Relaxed structures from a DFT study of Se on O's site in Ga2O3 (C2/m)

They can include metastable forms and reference structures, such as a clean host or a free molecule. Learned potentials proposed many of the starting structures, and made any amorphous part.

A periodic cell (Ga68O101Se, charge +1, net moment 1 μB), relaxed in HSE06:
170
Lattice="-3.3507 -4.5598 -11.2842 -1.3888 -12.1593 5.641 -10.8679 6.0797 -5.6454" pbc="T T T"
Ga -13.517 1.527 -15.267
O -13.067 -4.555 -13.499
O -13.08 -1.511 -13.49
O -13.07 1.52 -13.492
Ga -10.178 -3.06 -12.943
Ga -10.184 -0.025 -12.946
O -9.183 -4.588 -12.673
O -9.191 -1.542 -12.653
Ga -13.419 -6.072 -12.339
Ga -13.404 -3.033 -12.344
Ga -13.402 0.006 -12.327
O -11.513 -6.076 -11.663
O -5.368 -4.559 -11.681
O -11.535 -3.034 -11.661
O -11.52 -0.009 -11.645
O -7.41 -6.077 -11.108
O -13.582 -7.595 -10.932
O -13.582 -4.569 -10.932
O -7.438 -3.064 -10.925
O -13.575 -1.522 -10.925
Ga -5.503 -6.046 -10.302
Ga -5.54 -3.022 -10.262
Ga -11.685 -10.658 -10.24
Ga -11.748 -7.634 -10.244
Ga -8.974 -6.107 -10.166
Ga -11.734 -4.547 -10.249
Ga -11.681 -1.522 -10.243
Ga -11.685 1.515 -10.239
O -9.846 -7.681 -10.017
O -9.825 -4.523 -9.991
O -3.628 -6.079 -9.92
O -9.769 -1.536 -9.904
O -9.78 1.508 -9.909
Ga -8.786 -9.139 -9.603
Ga -8.768 -3.053 -9.612
Ga -8.792 -0.01 -9.627
O -12.033 -12.173 -9.076
O -12.046 -9.146 -9.078
O -12.008 -6.089 -9.094
O -5.813 -4.542 -9.109
O -12.035 -3.04 -9.08
O -5.897 -1.519 -9.084
O -12.029 -0.006 -9.082
O -12.006 3.041 -9.087
O -5.921 -7.531 -9.04
Se -7.894 -6.159 -8.111
O -8.317 -12.212 -7.853
O -8.322 0.027 -7.857
O -8.348 -9.217 -7.822
O -8.339 -3.005 -7.825
Ga -5.455 -10.644 -7.3
Ga -11.572 -9.153 -7.312
Ga -11.55 -6.096 -7.321
Ga -5.428 -4.535 -7.302
Ga -11.555 -3.046 -7.314
Ga -5.437 -1.506 -7.312
Ga -11.577 -0.004 -7.308
Ga -11.553 3.037 -7.312
Ga -5.407 -7.6 -7.237
O -10.53 -4.577 -7.055
O -4.458 -12.159 -7.022
O -10.583 -10.669 -7.005
O -4.449 -9.131 -7.015
O -10.567 -7.627 -7.036
O -4.454 -6.062 -6.987
O -4.442 -3.02 -7.013
O -10.581 -1.519 -7.012
O -10.585 1.513 -7.009
O -10.57 4.556 -7.024
Ga -8.673 -13.715 -6.686
Ga -8.669 -10.728 -6.688
Ga -2.526 -3.034 -6.702
Ga -8.667 -1.461 -6.697
Ga -8.672 1.532 -6.683
Ga -8.711 -7.785 -6.552
Ga -8.69 -4.402 -6.514
O -6.78 -13.693 -6.01
O -6.783 -10.66 -5.99
O -12.901 -9.127 -6.011
O -12.882 -6.078 -6.025
O -6.753 -4.499 -5.954
O -6.781 -1.501 -6.014
O -6.777 1.522 -6.003
O -6.75 -7.655 -5.927
O -8.834 -12.18 -5.28
O -8.82 -6.067 -5.287
O -2.697 -4.557 -5.281
O -2.677 -1.514 -5.314
O -8.845 0.021 -5.287
O -8.83 3.034 -5.276
O -8.838 -9.164 -5.224
O -8.841 -2.989 -5.234
Ga -6.942 -12.161 -4.591
Ga -13.057 -7.602 -4.613
Ga -6.933 -6.084 -4.551
Ga -6.905 -3.026 -4.58
Ga -6.938 0.018 -4.619
Ga -6.945 3.034 -4.588
Ga -6.917 -9.135 -4.547
O -5.02 -15.195 -4.289
O -5.034 -12.16 -4.272
O -11.142 -7.6 -4.296
O -5.027 -6.084 -4.253
O -11.14 -4.551 -4.302
O -5.011 -3.035 -4.264
O -11.174 -1.498 -4.27
O -5.028 0.002 -4.285
O -11.191 1.542 -4.252
O -5.015 -9.123 -4.249
Ga -4.051 -13.677 -3.984
Ga -4.044 -10.647 -3.976
Ga -4.028 -7.601 -3.966
Ga -10.172 -6.076 -3.978
Ga -4.035 -4.564 -3.99
Ga -10.203 -3.015 -3.95
Ga -4.023 -1.51 -4.039
Ga -10.187 0.021 -3.986
Ga -10.165 3.044 -3.981
Ga -10.201 -9.133 -3.945
O -7.303 -1.506 -3.477
O -7.277 -10.648 -3.421
O -7.294 -7.599 -3.408
O -7.279 -4.549 -3.42
O -7.285 1.511 -3.435
O -3.515 -1.523 -2.291
O -3.565 -13.678 -2.221
O -3.567 -10.641 -2.21
O -9.719 -9.116 -2.19
O -3.578 -7.595 -2.194
O -9.721 -6.084 -2.211
O -3.574 -4.569 -2.212
O -9.711 -3.031 -2.198
O -3.574 1.516 -2.233
Ga -6.869 -1.516 -1.724
Ga -6.816 -10.637 -1.649
Ga -6.819 -7.594 -1.638
Ga -6.826 -4.547 -1.641
O -5.824 -12.156 -1.376
O -5.828 -9.116 -1.369
O -5.835 -6.067 -1.359
O -11.958 -4.554 -1.396
O -5.835 -3.009 -1.391
Ga -3.907 -12.16 -1.065
Ga -3.915 -9.123 -1.052
Ga -10.057 -4.567 -1.058
Ga -3.89 -3.032 -1.133
Ga -3.886 -0.011 -1.139
Ga -10.052 -7.595 -1.038
Ga -3.931 -6.081 -1.037
O -2.023 -9.125 -0.37
O -8.169 -7.603 -0.354
O -2.047 -6.072 -0.358
O -8.191 -4.579 -0.375
O -2.024 -3.039 -0.353
O -4.077 -10.641 0.349
O -4.087 -7.602 0.366
O -10.223 -6.087 0.356
O -4.094 -4.536 0.376
Ga -2.192 -10.636 1.029
Ga -2.223 -4.563 1.031
Ga -2.212 -7.593 1.051
O -6.423 -9.126 1.363
O -6.424 -6.096 1.377
Ga -5.427 -10.638 1.633
Ga -5.433 -7.613 1.66
O -2.516 -12.157 2.181
O -2.531 -9.121 2.195
O -2.56 -6.065 2.208
Ga -2.06 -12.159 3.952
Ga -2.093 -9.121 3.974

A periodic cell (Ga68O101Se, charge +3, net moment 1 μB), relaxed in HSE06:
170
Lattice="-3.3507 -4.5598 -11.2842 -1.3888 -12.1593 5.641 -10.8679 6.0797 -5.6454" pbc="T T T"
Ga -13.52 -1.516 -15.256
Ga -13.52 1.523 -15.259
O -13.063 -4.555 -13.496
O -13.071 -1.513 -13.489
O -13.061 1.522 -13.492
Ga -10.161 -3.055 -12.928
Ga -10.157 -0.007 -12.941
O -9.195 -4.616 -12.617
O -9.179 -1.534 -12.646
Ga -13.444 -6.063 -12.321
Ga -13.387 -3.035 -12.345
Ga -13.362 0.01 -12.328
O -5.356 -4.533 -11.699
O -11.497 -6.073 -11.639
O -11.518 -3.043 -11.647
O -11.499 -0.01 -11.647
O -7.375 -6.076 -11.161
O -13.6 -7.594 -10.925
O -13.591 -4.564 -10.94
O -7.441 -3.077 -10.932
O -13.57 -1.53 -10.94
Ga -9.051 -6.101 -10.437
Ga -5.469 -5.984 -10.419
Ga -5.578 -2.994 -10.27
Ga -11.661 -1.533 -10.251
Ga -11.68 -10.648 -10.226
Ga -11.764 -7.631 -10.223
Ga -11.742 -4.547 -10.23
Ga -11.672 1.512 -10.243
O -9.839 -7.651 -9.965
O -3.677 -6.085 -9.857
O -9.815 -4.563 -9.916
O -9.752 -1.554 -9.888
O -9.776 1.493 -9.896
Ga -8.772 -9.121 -9.598
Ga -8.76 -3.074 -9.604
Ga -8.776 -0.022 -9.627
O -12.019 -12.158 -9.065
O -12.039 -9.138 -9.066
O -12.042 -6.086 -9.09
O -5.934 -4.587 -9.084
O -12.036 -3.041 -9.076
O -5.925 -1.519 -9.083
O -12.028 -0.018 -9.102
O -11.994 3.036 -9.077
O -6.255 -7.218 -8.766
Se -7.689 -6.256 -8.366
O -8.302 -12.177 -7.859
O -8.329 -9.107 -7.804
O -8.327 -3.085 -7.809
O -8.323 0.014 -7.849
Ga -11.532 -0.03 -7.352
Ga -5.451 -13.67 -7.312
Ga -5.479 -10.629 -7.334
Ga -11.548 -9.132 -7.306
Ga -11.564 -6.091 -7.329
Ga -5.411 -4.522 -7.281
Ga -11.55 -3.059 -7.314
Ga -5.442 -1.502 -7.317
Ga -11.529 3.034 -7.312
O -4.456 -9.114 -7.072
O -10.528 -7.593 -7.059
Ga -5.366 -7.575 -7.052
O -10.512 -4.594 -7.07
O -4.477 -12.138 -7.041
O -10.555 -10.644 -7.005
O -4.426 -6.038 -6.97
O -4.442 -3.016 -7.02
O -10.557 -1.545 -7.014
O -10.591 1.501 -6.983
O -10.58 4.562 -6.983
Ga -8.67 -13.691 -6.699
Ga -8.654 -10.696 -6.686
Ga -2.511 -3.031 -6.706
Ga -8.655 -1.475 -6.699
Ga -8.67 1.525 -6.668
Ga -8.74 -7.76 -6.448
Ga -8.734 -4.388 -6.438
O -6.79 -13.687 -6.014
O -6.788 -10.627 -6.003
O -12.88 -9.118 -6.01
O -12.883 -6.081 -6.03
O -6.794 -4.552 -5.99
O -6.785 -1.52 -6.018
O -6.781 1.525 -5.991
O -6.798 -7.609 -5.897
O -8.827 -12.17 -5.286
O -8.842 -6.068 -5.327
O -2.679 -4.55 -5.283
O -2.672 -1.522 -5.323
O -8.85 0.027 -5.28
O -8.838 3.039 -5.255
O -8.841 -9.166 -5.19
O -8.845 -2.978 -5.203
Ga -6.953 -12.154 -4.594
Ga -13.058 -7.609 -4.618
Ga -6.904 -3.018 -4.589
Ga -6.94 0.034 -4.621
Ga -6.945 3.043 -4.567
Ga -6.931 -9.138 -4.506
Ga -6.923 -6.076 -4.519
O -5.071 -15.221 -4.264
O -5.052 -12.168 -4.286
O -5.022 -9.116 -4.292
O -11.136 -7.607 -4.301
O -5.015 -6.092 -4.261
O -11.134 -4.542 -4.309
O -5.017 -3.048 -4.271
O -11.187 -1.489 -4.273
O -5.033 -0.001 -4.273
O -11.23 1.552 -4.225
Ga -4.026 -1.516 -4.064
Ga -4.082 -13.692 -3.987
Ga -4.063 -10.653 -3.989
Ga -4.01 -7.613 -3.97
Ga -10.193 -6.074 -3.968
Ga -4.021 -4.57 -4.001
Ga -10.19 0.024 -3.98
Ga -10.216 -9.146 -3.917
Ga -10.219 -3 -3.924
O -7.313 -1.499 -3.5
O -7.281 -10.653 -3.412
O -7.308 -7.588 -3.392
O -7.271 -4.536 -3.42
O -7.268 1.513 -3.417
O -3.501 -1.532 -2.316
O -3.576 -13.685 -2.232
O -3.582 -10.646 -2.227
O -9.734 -9.116 -2.166
O -3.582 -7.616 -2.204
O -9.73 -6.076 -2.206
O -3.582 -4.573 -2.211
O -9.703 -3.013 -2.181
O -3.584 1.529 -2.247
Ga -6.922 -1.507 -1.76
Ga -6.819 -10.639 -1.637
Ga -6.829 -7.591 -1.621
Ga -6.833 -4.532 -1.629
O -5.831 -12.159 -1.37
O -5.835 -9.113 -1.379
O -5.843 -6.056 -1.359
O -11.955 -4.535 -1.387
O -5.853 -2.975 -1.342
Ga -3.888 -3.034 -1.162
Ga -3.88 0 -1.192
Ga -3.911 -12.166 -1.079
Ga -3.922 -9.142 -1.061
Ga -3.95 -6.114 -1.075
Ga -10.049 -7.589 -1.021
Ga -10.057 -4.555 -1.046
O -2.021 -9.139 -0.375
O -2.039 -6.118 -0.429
O -8.192 -4.567 -0.361
O -8.174 -7.591 -0.339
O -1.999 -3.049 -0.296
O -4.08 -10.646 0.337
O -4.085 -7.597 0.35
O -10.232 -6.082 0.367
O -4.059 -4.501 0.391
Ga -2.17 -4.709 0.857
Ga -2.194 -10.647 1.018
Ga -2.222 -7.639 1.044
O -6.42 -9.112 1.358
O -6.406 -6.072 1.385
Ga -5.433 -10.631 1.613
Ga -5.427 -7.6 1.654
O -2.504 -12.162 2.175
O -2.541 -9.138 2.194
O -2.571 -6.058 2.165
Ga -2.03 -12.143 3.934

A periodic cell (Ga68O101Se, charge +4), relaxed in HSE06:
170
Lattice="-3.3507 -4.5598 -11.2842 -1.3888 -12.1593 5.641 -10.8679 6.0797 -5.6454" pbc="T T T"
Ga -13.467 1.533 -15.254
O -13.037 -4.545 -13.556
O -13.021 -1.524 -13.501
O -13.036 1.542 -13.464
Ga -10.149 -3.041 -12.954
Ga -10.189 0.016 -12.952
O -9.128 -4.555 -12.695
O -9.189 -1.507 -12.676
Ga -13.375 -6.074 -12.441
Ga -13.392 -3.044 -12.382
Ga -13.374 -0.035 -12.332
O -11.494 -6.084 -11.755
O -11.497 -3.058 -11.681
O -5.35 -4.538 -11.648
O -11.515 -0.002 -11.625
O -13.554 -7.588 -11.028
O -13.54 -4.583 -11.013
O -7.355 -6.066 -10.939
O -7.438 -3.047 -10.901
O -13.55 -1.553 -10.924
Ga -11.656 -7.636 -10.381
Ga -11.649 -4.551 -10.37
Ga -11.69 -10.631 -10.25
Ga -5.484 -6.059 -10.213
Ga -5.547 -3.041 -10.24
Ga -11.68 -1.57 -10.227
Ga -11.691 1.397 -10.16
O -9.75 -7.577 -9.917
O -3.598 -6.058 -9.903
O -9.741 -4.575 -9.92
O -9.776 -1.539 -9.911
O -9.8 1.511 -9.911
Ga -8.694 -6.079 -9.753
Ga -8.776 -9.106 -9.602
Ga -8.771 -3.039 -9.599
Ga -8.807 -0.01 -9.618
O -11.884 -6.092 -9.24
O -12.063 -12.138 -9.083
O -12.025 -9.084 -9.123
O -5.883 -4.552 -9.065
O -12.014 -3.108 -9.11
O -5.937 -1.527 -9.114
O -5.914 -7.539 -9.038
O -12.052 -0.083 -9.038
O -12.047 2.912 -8.996
Ga -10.687 -6.088 -7.879
O -8.652 -6.083 -7.883
O -8.343 -12.145 -7.827
O -8.324 -9.118 -7.832
O -8.301 -3.037 -7.833
O -8.336 -0.014 -7.849
Ga -5.534 -1.558 -7.361
Ga -5.454 -10.603 -7.277
Ga -11.613 -9.087 -7.335
Ga -5.41 -7.576 -7.276
Se -13.637 -6.074 -7.269
Ga -5.391 -4.549 -7.3
Ga -11.614 -3.099 -7.325
Ga -11.581 -0.055 -7.268
Ga -5.439 -13.627 -7.244
Ga -11.541 2.989 -7.222
O -10.595 4.553 -7.072
O -4.439 -12.116 -7.013
O -10.625 -10.604 -7.012
O -4.439 -9.102 -6.988
O -4.408 -6.063 -6.996
O -4.411 -2.993 -7.03
O -10.618 -1.587 -6.994
O -10.581 1.46 -6.988
O -10.581 -7.626 -6.947
O -10.564 -4.546 -6.949
Ga -8.703 -10.631 -6.688
Ga -8.702 -1.521 -6.699
Ga -8.683 1.51 -6.698
Ga -8.686 -13.643 -6.628
Ga -8.656 -7.666 -6.613
Ga -8.64 -4.502 -6.624
Ga -2.566 -3.141 -6.578
O -6.782 -13.66 -5.977
O -6.792 -10.623 -5.99
O -12.974 -8.955 -6.028
O -6.785 -7.578 -6.01
O -6.769 -4.58 -6.034
O -6.784 -1.525 -6.008
O -6.79 1.509 -6.011
O -8.862 -12.148 -5.281
O -8.842 -9.124 -5.263
O -8.829 -6.079 -5.281
O -8.821 -3.029 -5.264
O -8.844 -0.018 -5.29
O -8.836 3.03 -5.291
O -2.678 -4.588 -5.239
O -2.766 -1.647 -5.113
Ga -6.971 0 -4.661
Ga -6.983 -12.151 -4.608
Ga -6.948 -9.122 -4.593
Ga -6.935 -6.099 -4.576
Ga -6.947 -3.062 -4.598
Ga -6.98 3.073 -4.604
Ga -13.083 -7.787 -4.414
O -4.815 -0.004 -4.416
O -5.063 -12.166 -4.301
O -11.2 -7.617 -4.287
O -5.017 -6.131 -4.257
O -11.213 -4.558 -4.306
O -5.043 -3.127 -4.282
O -11.202 -1.512 -4.292
O -11.177 1.545 -4.257
O -5.014 -15.199 -4.248
Ga -4.059 -13.673 -4.173
Ga -4.066 -10.656 -4.187
O -5.03 -9.135 -4.238
Ga -10.186 -9.134 -3.978
Ga -4.005 -7.633 -3.962
Ga -10.208 -6.084 -4.029
Ga -4.037 -4.629 -3.95
Ga -10.208 -3.035 -4.027
Ga -10.204 0.013 -4.021
Ga -10.157 3.046 -3.98
Ga -4.156 -1.647 -3.787
O -7.335 -10.635 -3.467
O -7.127 -1.497 -3.482
O -7.15 1.495 -3.471
O -7.275 -7.619 -3.429
O -7.268 -4.573 -3.445
O -3.441 -13.59 -2.381
O -3.459 -10.73 -2.386
O -9.75 -6.087 -2.254
O -9.715 -3.046 -2.277
O -9.732 -9.131 -2.209
O -3.565 -7.632 -2.174
O -3.554 -4.569 -2.189
O -3.522 -1.524 -2.131
O -3.546 1.549 -2.127
Ga -6.918 -10.602 -1.716
Ga -6.81 -7.602 -1.658
Ga -6.782 -4.563 -1.68
Ga -6.771 -1.517 -1.693
O -5.941 -12.161 -1.492
O -5.816 -9.159 -1.386
O -5.81 -6.092 -1.37
O -11.989 -4.54 -1.439
O -5.79 -3.038 -1.383
Ga -10.055 -7.593 -1.075
Ga -10.049 -4.567 -1.123
Ga -3.913 -6.066 -1.037
Ga -3.886 -3.07 -1.006
Ga -3.892 0.021 -0.987
Ga -3.972 -9.028 -0.938
O -2.118 -9.305 -0.391
O -8.17 -7.599 -0.382
O -8.154 -4.558 -0.417
O -2.054 -6.097 -0.328
O -2.015 -3.044 -0.308
Ga -4.699 -12.162 -0.177
O -10.215 -6.062 0.325
O -4.09 -7.579 0.403
O -4.083 -4.539 0.382
O -4.171 -10.514 0.532
Ga -2.23 -7.479 1.121
Ga -2.214 -4.501 1.098
Ga -2.23 -10.465 1.223
O -6.462 -9.039 1.359
O -6.433 -6.043 1.365
Ga -5.454 -7.542 1.695
Ga -5.569 -10.513 1.856
O -2.518 -12.162 2.076
O -2.581 -6.003 2.246
O -2.582 -8.995 2.271
Ga -2.084 -12.156 3.948

A periodic cell (Ga68O101Se, charge +6), relaxed in HSE06:
170
Lattice="-3.3507 -4.5598 -11.2842 -1.3888 -12.1593 5.641 -10.8679 6.0797 -5.6454" pbc="T T T"
Ga -13.452 1.529 -15.263
O -13.016 -4.567 -13.536
O -13.006 -1.525 -13.516
O -13.016 1.543 -13.473
Ga -10.125 -3.029 -12.972
Ga -10.189 0.031 -12.952
O -9.187 -1.492 -12.68
O -9.155 -4.559 -12.613
Ga -13.413 -6.08 -12.432
Ga -13.396 -3.03 -12.413
Ga -13.359 -0.038 -12.35
O -5.345 -4.535 -11.671
O -11.488 -3.043 -11.706
O -11.48 -6.087 -11.593
O -11.512 0.001 -11.62
O -13.544 -7.579 -11.019
O -7.323 -6.068 -10.979
O -13.535 -4.603 -11.002
O -7.48 -3.09 -10.894
O -13.539 -1.567 -10.931
Ga -11.655 -7.73 -10.46
Ga -11.654 -4.462 -10.439
Ga -11.689 -10.658 -10.259
Ga -5.572 -3.062 -10.256
Ga -5.442 -6.063 -10.234
Ga -11.686 -1.546 -10.225
Ga -11.684 1.394 -10.141
O -3.573 -6.062 -9.917
O -9.787 -1.567 -9.903
O -9.798 1.501 -9.912
O -9.828 -7.472 -9.766
Ga -8.576 -6.077 -9.753
O -9.822 -4.675 -9.756
Ga -8.796 -9.067 -9.587
Ga -8.793 -3.068 -9.573
Ga -8.815 -0.03 -9.612
O -12.044 -12.146 -9.09
O -12.014 -9.065 -9.138
O -5.882 -4.569 -9.077
O -12.01 -3.124 -9.116
O -5.963 -1.545 -9.139
O -5.901 -7.531 -9.048
O -12.061 -0.082 -9.027
O -12.052 2.947 -9.035
O -12.143 -6.082 -8.908
Ga -10.43 -6.069 -7.989
O -8.49 -6.074 -7.884
O -8.337 -12.136 -7.833
O -8.32 -9.101 -7.831
O -8.288 -3.035 -7.821
O -8.33 -0.021 -7.846
Se -13.348 -6.092 -7.659
Ga -5.564 -1.582 -7.39
Ga -5.477 -13.639 -7.28
Ga -5.471 -10.604 -7.287
Ga -11.565 -9.058 -7.346
Ga -5.395 -7.576 -7.286
Ga -5.367 -4.55 -7.315
Ga -11.57 -3.11 -7.327
Ga -11.581 -0.054 -7.255
Ga -11.538 2.998 -7.252
O -4.386 -2.98 -7.056
O -10.582 4.555 -7.09
O -4.463 -12.131 -7.025
O -10.618 -10.59 -7.022
O -4.436 -9.116 -6.983
O -10.553 -7.569 -6.982
O -4.387 -6.064 -7.001
O -10.527 -4.574 -6.969
O -10.612 -1.586 -6.989
O -10.582 1.466 -7.004
Ga -8.7 -10.625 -6.694
Ga -8.698 -1.515 -6.687
Ga -8.684 1.509 -6.699
Ga -8.7 -13.635 -6.636
Ga -8.621 -7.669 -6.587
Ga -8.591 -4.481 -6.584
Ga -2.55 -3.164 -6.572
O -12.962 -8.898 -6.083
O -6.806 -13.68 -5.994
O -6.798 -10.623 -5.996
O -6.755 -7.585 -6.002
O -6.723 -4.557 -6.023
O -6.761 -1.518 -5.99
O -6.778 1.5 -6.01
O -8.881 -12.156 -5.289
O -8.838 -9.123 -5.271
O -8.79 -6.069 -5.294
O -8.794 -3.014 -5.25
O -8.843 -0.021 -5.281
O -8.82 3.025 -5.303
O -2.658 -4.572 -5.238
O -2.729 -1.546 -5.229
Ga -7.021 -12.157 -4.623
Ga -6.949 -9.114 -4.599
Ga -6.897 -6.098 -4.578
Ga -6.909 -3.045 -4.587
Ga -6.987 -0.004 -4.644
Ga -6.959 3.065 -4.619
Ga -13.029 -7.763 -4.463
O -4.813 0.006 -4.4
O -5.032 -15.223 -4.256
Ga -4.126 -13.689 -4.261
O -5.103 -12.173 -4.344
Ga -4.127 -10.658 -4.261
O -11.159 -7.623 -4.313
O -4.99 -6.132 -4.256
O -11.163 -4.551 -4.312
O -4.995 -3.107 -4.288
O -11.199 -1.519 -4.277
O -5.035 -9.127 -4.227
O -11.171 1.537 -4.246
Ga -10.171 -9.151 -3.977
Ga -3.987 -7.636 -3.959
Ga -10.174 -6.091 -4.048
Ga -4.019 -4.63 -3.952
Ga -10.176 -3.024 -4.012
Ga -10.202 0.007 -4.007
Ga -10.142 3.038 -3.999
Ga -4.087 -1.644 -3.808
O -7.357 -10.63 -3.493
O -7.228 -4.565 -3.453
O -7.131 1.497 -3.477
O -7.267 -7.612 -3.432
O -7.119 -1.496 -3.44
O -3.409 -13.497 -2.465
O -3.422 -10.854 -2.457
O -9.735 -6.098 -2.268
O -9.678 -3.033 -2.255
O -9.71 -9.143 -2.213
O -3.546 -7.638 -2.172
O -3.557 -4.565 -2.186
O -3.512 -1.52 -2.144
O -3.555 1.551 -2.137
Ga -6.954 -10.588 -1.747
Ga -6.794 -7.614 -1.665
Ga -6.746 -4.579 -1.697
O -5.956 -12.164 -1.593
Ga -6.782 -1.52 -1.645
O -5.795 -9.181 -1.408
O -5.792 -6.107 -1.366
O -11.985 -4.528 -1.449
O -5.808 -3.038 -1.307
Ga -10.054 -4.589 -1.158
Ga -10.044 -7.605 -1.089
Ga -3.903 -6.065 -1.038
Ga -3.874 -3.072 -1.016
Ga -3.886 0.024 -1.007
Ga -3.965 -8.999 -0.916
O -2.106 -9.347 -0.434
O -8.154 -7.607 -0.387
O -8.139 -4.581 -0.449
O -2.059 -6.089 -0.318
O -2.002 -3.049 -0.322
Ga -4.891 -12.153 -0.183
O -10.201 -6.051 0.313
O -4.137 -10.597 0.419
O -4.081 -7.579 0.408
O -4.106 -4.502 0.398
Ga -2.224 -7.471 1.135
Ga -2.212 -4.495 1.095
Ga -2.17 -10.482 1.175
O -6.424 -9.032 1.33
O -6.435 -6.009 1.361
Ga -5.454 -7.51 1.694
Ga -5.512 -10.486 1.832
O -2.485 -12.157 2.046
O -2.6 -9.027 2.227
O -2.592 -5.998 2.242
Ga -2.07 -12.155 3.928

A periodic cell (Ga68O101Se, charge +5, net moment 1 μB), relaxed in HSE06:
170
Lattice="-3.3507 -4.5598 -11.2842 -1.3888 -12.1593 5.641 -10.8679 6.0797 -5.6454" pbc="T T T"
Ga -13.452 1.529 -15.26
O -13.017 -4.556 -13.559
O -13.003 -1.53 -13.511
O -13.022 1.536 -13.469
Ga -10.139 -3.039 -12.958
Ga -10.185 0.023 -12.955
O -9.129 -4.557 -12.668
O -9.185 -1.502 -12.683
Ga -13.38 -6.078 -12.451
Ga -13.382 -3.045 -12.399
Ga -13.36 -0.045 -12.343
O -11.485 -6.086 -11.694
O -5.34 -4.537 -11.665
O -11.489 -3.065 -11.684
O -11.508 -0.002 -11.624
O -13.552 -7.584 -11.039
O -7.329 -6.066 -10.964
O -13.538 -4.593 -11.025
O -7.451 -3.064 -10.906
O -13.54 -1.561 -10.93
Ga -11.668 -7.652 -10.388
Ga -11.661 -4.537 -10.376
Ga -11.685 -10.633 -10.258
Ga -5.556 -3.053 -10.254
Ga -5.456 -6.06 -10.227
Ga -11.677 -1.572 -10.23
Ga -11.683 1.383 -10.142
O -9.774 -7.529 -9.854
O -3.578 -6.061 -9.912
O -9.765 -4.617 -9.855
O -9.776 -1.553 -9.911
O -9.796 1.507 -9.916
Ga -8.629 -6.076 -9.762
Ga -8.781 -9.084 -9.601
Ga -8.776 -3.054 -9.595
Ga -8.808 -0.02 -9.619
O -12.046 -12.138 -9.091
O -12.023 -9.075 -9.128
O -11.973 -6.09 -9.141
O -5.877 -4.561 -9.075
O -12.015 -3.116 -9.112
O -5.941 -1.536 -9.13
O -5.901 -7.534 -9.046
O -12.051 -0.093 -9.032
O -12.041 2.928 -9.022
Ga -10.554 -6.082 -7.952
O -8.573 -6.079 -7.89
O -8.328 -0.016 -7.853
O -8.336 -12.141 -7.832
O -8.317 -9.11 -7.837
O -8.286 -3.036 -7.834
Se -13.535 -6.083 -7.455
Ga -5.538 -1.569 -7.38
Ga -5.454 -13.632 -7.271
Ga -5.457 -10.602 -7.286
Ga -11.583 -9.071 -7.344
Ga -5.396 -7.577 -7.283
Ga -5.373 -4.551 -7.311
Ga -11.584 -3.108 -7.331
Ga -11.575 -0.059 -7.261
Ga -11.533 2.993 -7.242
O -10.582 4.554 -7.086
O -4.445 -12.123 -7.029
O -10.619 -10.597 -7.017
O -4.43 -9.11 -6.989
O -10.56 -7.597 -6.967
O -4.391 -6.064 -7.001
O -10.539 -4.564 -6.966
O -4.389 -2.988 -7.048
O -10.608 -1.591 -6.992
O -10.576 1.461 -7.002
Ga -8.698 -10.626 -6.696
Ga -8.691 -1.519 -6.701
Ga -8.677 1.509 -6.704
Ga -8.69 -13.641 -6.635
Ga -8.634 -7.666 -6.606
Ga -8.611 -4.493 -6.613
Ga -2.554 -3.167 -6.57
O -12.97 -8.903 -6.071
O -6.788 -13.669 -5.992
O -6.791 -10.622 -5.996
O -6.766 -7.581 -6.011
O -6.74 -4.569 -6.033
O -6.763 -1.519 -6.006
O -6.775 1.503 -6.015
O -8.868 -12.152 -5.289
O -8.835 -9.124 -5.271
O -8.802 -6.073 -5.291
O -8.8 -3.021 -5.264
O -8.837 -0.019 -5.293
O -8.821 3.026 -5.3
O -2.66 -4.583 -5.235
O -2.745 -1.596 -5.174
Ga -6.976 -0.001 -4.657
Ga -7.004 -12.153 -4.622
Ga -6.947 -9.115 -4.6
Ga -6.913 -6.097 -4.578
Ga -6.924 -3.055 -4.596
Ga -6.964 3.073 -4.613
Ga -13.048 -7.775 -4.444
O -4.805 0.001 -4.417
O -5.021 -15.216 -4.257
O -5.087 -12.168 -4.333
Ga -4.104 -10.655 -4.258
O -11.172 -7.619 -4.303
O -4.999 -6.132 -4.26
O -11.181 -4.555 -4.317
O -5.013 -3.119 -4.294
O -11.197 -1.516 -4.291
O -11.169 1.541 -4.258
Ga -4.102 -13.681 -4.249
O -5.032 -9.127 -4.237
Ga -10.174 -9.143 -3.981
Ga -3.99 -7.634 -3.963
Ga -10.182 -6.086 -4.041
Ga -4.025 -4.631 -3.952
Ga -10.186 -3.03 -4.029
Ga -10.199 0.01 -4.023
Ga -10.143 3.04 -3.992
Ga -4.124 -1.648 -3.797
O -7.34 -10.632 -3.482
O -7.109 -1.496 -3.468
O -7.129 1.497 -3.476
O -7.268 -7.614 -3.433
O -7.241 -4.567 -3.448
O -3.426 -13.543 -2.453
O -3.434 -10.791 -2.456
O -9.735 -6.089 -2.263
O -9.688 -3.04 -2.278
O -9.717 -9.136 -2.214
O -3.554 -7.63 -2.174
O -3.544 -4.565 -2.192
O -3.505 -1.521 -2.144
O -3.54 1.551 -2.139
Ga -6.925 -10.595 -1.735
Ga -6.797 -7.605 -1.665
Ga -6.767 -4.565 -1.682
Ga -6.77 -1.517 -1.672
O -5.925 -12.162 -1.552
O -11.98 -4.532 -1.451
O -5.797 -9.168 -1.402
O -5.798 -6.094 -1.37
O -5.787 -3.036 -1.357
Ga -10.043 -7.597 -1.085
Ga -10.039 -4.573 -1.142
Ga -3.905 -6.058 -1.039
Ga -3.872 -3.069 -1.015
Ga -3.88 0.023 -1.003
Ga -3.966 -9 -0.923
O -2.113 -9.345 -0.428
O -8.157 -7.601 -0.388
O -8.145 -4.554 -0.421
O -2.051 -6.095 -0.325
O -2.001 -3.046 -0.32
Ga -4.793 -12.159 -0.172
O -10.204 -6.057 0.315
O -4.08 -7.576 0.407
O -4.086 -4.522 0.384
O -4.15 -10.558 0.468
Ga -2.223 -7.468 1.13
Ga -2.207 -4.495 1.093
Ga -2.192 -10.476 1.191
O -6.437 -9.033 1.336
O -6.429 -6.024 1.361
Ga -5.452 -7.523 1.694
Ga -5.542 -10.498 1.843
O -2.495 -12.16 2.054
O -2.586 -9.012 2.239
O -2.584 -5.996 2.242
Ga -2.069 -12.154 3.933
